First-principles data

Task: estimate the PBEsol result for a neutral vacant Rb site (Va_Rb) in Rb2ThCl2I4 [C2/m] (36-atom host supercell).
Answer: theoretical widest gap in the density of states around E_F 3.227 eV and theoretical HOMO-LUMO gap 0.000 eV

When WSi2 (hexagonal, P6222) is measured, the band gap is 0.4 eV (film, from temperature dependence of resistivity, resistivity versus temperature).
Q: What does HISS give for hexagonal WSi2 [P6_222]?
A: The theoretical widest gap in the density of states around E_F is 0.529 eV and the theoretical HOMO-LUMO gap is 0.529 eV.

Q: What does r2SCAN give for IrRh2Co3Ni2 [C2/m]?
A: The ρ_calc is 11.70 g/cc, the mean NN distance is 2.565 Å, the unit-cell parameter a is 7.073 Å, the b is 7.430 Å, the length of lattice vector c is 5.141 Å and the β (conventional cell) is 133.4 deg.

Q: What does PBEsol give for a neutral Cu-on-W antisite defect (Cu_W) (12-fold site) in W2RuCuAl4 [Pmm2] (32-atom host supercell)?
A: The N(E) within ~0.4 eV of E_F is 0.505 states/eV per atom.

Task: estimate the r2SCAN result for Rh4Co [I4/m].
Answer: E_form 0.0 eV atom⁻¹

Task: estimate the r2SCAN result for a neutral vacant vanadium site (Va_V) (site 3 of 7) in V13Mo3 [Amm2] (32-atom host supercell).
Answer: N(E) within ~0.4 eV of E_F 1.264 states/eV per atom

Q: What does HSEsol give for a (010) film of CaNiAl (about 8 Å thick (on the ordered crystal's own axes), with Pt for the outermost Ni)?
A: The work function is 3.2 eV.

Q: What does HSE06 give for Pt incorporated on the Mo sublattice (Pt_Mo) in Mo2GaC MAX phase [P6_3/mmc] (site fraction 1/16)?
A: The N(E) within ~0.4 eV of E_F is 0.392 states/eV per atom.

Task: estimate the rev-vdW-DF2 result for Ag2Au2AsP3O8 [Pm].
Answer: E_form -1.0 eV atom⁻¹

Q: What does MS-PBEl give for a neutral C vacancy (site 8 of 8) in Hf5Zr3C8 [P3m1] (48-atom cell)?
A: The N(E) within ~0.4 eV of E_F is 0.217 states/eV per atom.

Q: What does HSE06 give for the (11-20) surface of PbSnTe2 [R-3m] (11.2 Å film)?
A: The conduction band minimum below the vacuum level is 4.2 eV.

Task: estimate the PET-OMat-S (machine-learned potential) result for La3FeAl3Si2 [P-62m].
Answer: lowest ω_opt(Γ) (< 0 if imaginary) 99.00 cm⁻¹

Task: estimate the HSE06 result for MnGaGe [I4/mmm] (remark: doubtful: it includes the strain energy of another functional's geometry).
Answer: E_form 0.0 eV atom⁻¹

Q: What does r2SCAN give for ordered PtGe0.5Si0.5 [P2_1/m]?
A: The N(E) within ~0.4 eV of E_F is 0.252 states/eV per atom.

Q: What does r2SCAN+rVV10 give for Y2GeO5 [C2/c]?
A: The E_form is -3.2 eV atom⁻¹.

Q: What does PBEsol give for the (0001) surface of Sn2Se3 [R-3c] (9.7 Å film)?
A: The γ_surf is 0.2 J/m².

Q: What does vdW-DF3-opt2 give for CaZnGe [P6_3/mmc]?
A: The N(E) within ~0.4 eV of E_F is 0.265 states/eV per atom.

Q: What does PBEsol give for FeNi4 [C2/m]?
A: The E_form is 0.0 eV atom⁻¹.

Q: What does DD-PBE0 give for SrCaCr2O8 [C2/m]?
A: The theoretical E_gap is 5.5 eV.

Task: estimate the r2SCAN result for a (11-20) film of Co2Ni7 (≈8-Å-thick layer, film plane {211} in the underlying cubic frame, outermost Ni exchanged for Cu).
Answer: magnetic moment 0.9 μB/atom

Q: What does PBEsol give for the (100) surface of TiV5 [Cmmm] (8.6 Å film)?
A: The work function is 4.8 eV.

Task: estimate the MACE-MPA-0 (machine-learned potential) result for Ni substituting for Pt in CaLaPt4 [F-43m] (1 in 16).
Answer: ΔE_sub 0.8 eV

Q: What does r2SCAN give for a neutral Ta-on-Ti antisite in Hf2TiTaN [P4/mmm] (30-atom cell, from the pure elements)?
A: The ΔE_f is 0.5 eV.

Task: estimate the MS-B86bl result for As incorporated on the O sublattice (As_O) (5-fold site) in paraelectric BaAl2O4 (12.5% As doping).
Answer: M_tot per cell 1 μ_B and maximum atom-resolved spin moment 0.362 μ_B